We ran rev-vdW-DF2 on Ta/TaSi2(10-12) (adatom, Si-terminated surface, preadsorbed Cl at 3.9 nm⁻²) (periodic surface cell of 1.53 square nanometres) (remark: an adsorbed state may be short-lived) and found that its shortest Ta-Ta bond length at the adsorbate/surface interface is 2.62 Å and its nearest-neighbour Ta_ads–Si_surf distance is 2.65 Å.